Simulation summary

[vdW-DF] NbWS4 (P-6m2): DOS within ~0.4 eV of E_F = 0.367 states/eV per atom